DFT results

r²SCAN run on Ti₄Ir₅Al (space group P4/mmm) finished: ε2^inter(0.5 eV) = 69, ε2^inter(0.75 eV) = 35, ε2^inter(1 eV) = 27, ε2^inter(1.25 eV) = 14, ε2^inter(1.5 eV) = 11, ε2^inter(2 eV) = 16
r²SCAN run on Mn₂MoAl (space group P4/mmm) finished: formation energy = -0.09 eV/atom
r²SCAN run on YSc₂MgPd₄ (space group R-3m) finished: Y 4d partial density of states at the Fermi level per eV per Y atom = 0.77, Sc 3d partial density of states at the Fermi level per eV per Sc atom = 0.84, Pd 4d partial density of states at the Fermi level per eV per Pd atom = 0.18
r²SCAN run on Nd₃CuSiS₇ (space group P6₃) finished: energy spacing of the two uppermost valence bands = 0.00 eV